Computed values

## OH-terminated α-cristobalite SiO2(101) bearing 4.9 single Si–OH groups per square nanometer, N atom (bonded to 2 C and Al; accepting an H bond from O; one of 2 alike) of intact adsorbed Al(NMe2)3, at a coverage of 0.61/nm²
PBEsol ΔSCF on r2SCAN+rVV10 geometries results
remark: not checked against measurements; at best metastable, as a reacted form is lower
core-level N 1s binding-energy shift (relative to N bonded to 2 C and Al in gaseous Al(NMe2)3): 0.12 eV

## clean Mo(110), reaction Ru(tmm)(CO)3 → Ru(tmm)(CO)2* + CO* (Ru(tmm)(CO)3 = tricarbonyl(trimethylenemethane)ruthenium), 1.12 nm² of surface per supercell
RPBE//r2SCAN+rVV10 results
remark: not checked against measurements
reaction energy (from the separated reactants to the adsorbed products, with the surface annealed): -2.73 eV

## gas-phase reaction ZrCl3(Me-amd) → ZrCl3 + Me-amd, Me-amd: N,N'-dimethylacetamidinato
PBE0-D3(BJ) results
remark: not checked against measurements
bond dissociation enthalpy at 298 K: 446.6 kJ/mol
reaction entropy at 298 K and 1 bar: 170 J/(mol K)

## adatom of O on free-standing monolayer ZrNCl (β)
hybrid DFT (HSE06) results
remark: the same atoms are lower as another defect; such sites, shapes and spins missed their lab check
height of the O atom above the sheet's outer atomic plane (charge -1): 0.35 Å
Bader charge of the O atom (charge -1): -0.77 e
net spin moment (charge -2): 0.0 μB
distance from the O atom to its nearest neighbour, Zr (charge -2): 1.75 Å
height of the O atom above the sheet's outer atomic plane (charge -2): 0.59 Å
Bader charge of the O atom (charge -2): -1.05 e